Calculated properties

When NpAsTe (P4/nmm) is calculated with r2SCAN meta-GGA, the mean atomic volume is 25.8 Å^3/atom.
We ran GGA-PBEsol on WSi2 (Pnma) (biaxial ε∥ = -1.6%, (001) plane) and found that its calculated bandgap energy is 0.00 eV. As measured, WSi2 (hexagonal, P6222) has a band gap of 0.4 eV (film, from temperature dependence of resistivity, resistivity versus temperature).